Simulation summary

BEEF-vdW on rescaled rev-vdW-DF2 geometries run on a layer of atomic F on the Mo(110) surface, 5.3 F atoms/nm² (remark: the same calculation in rev-vdW-DF2 missed its lab check on pure metals) finished: mean adsorption energy per F atom (F taken from gaseous HF minus ½ H2, negative if exothermic) = -1.35 eV